Compound  System  Method  Remark  Quadrupole coupling C_Q of ⁶⁷Zn [MHz]
amorphous InGaZnO4 of low density (5.53 g/cm³)  Zn atom (bonded to 4 O; 3.77 Å from the defect) at an O vacancy (charge +2; the missing O was bonded to 1 Ga and 3 Zn; nearest metals Ga at 2.3 Å, Zn at 2.6 Å, Zn at 3.1 Å, Zn at 3.5 Å and Ga at 3.6 Å)  LAK on r2SCAN geometries  such values missed their lab check; a learned potential made the glass; the sign means little, as η is near 1  23.8